- hexagonal BaVO<sub>3</sub> [P6<sub>3</sub>/mmc]: r2SCAN+U enthalpy of formation -2.83 eV atom⁻¹
- Nb7S12 [Pm]: PBE mean atomic volume 18.7 Å3/atom
- hexagonal NbCrGe [P-62m], no spin: r2SCAN enthalpy of formation -0.22 eV atom⁻¹
- PtS2Br6 [P-1], scheme: MBD-FI, parts: molecules: PBE+MBD-FI equilibrium volume V<sub>0</sub> calculated with PBE+MBD-FI 30.61 Å3/atom, dispersion-corrected DFT lattice energy E<sub>lat</sub> (PBE+MBD-FI) 136.1 kJ/mol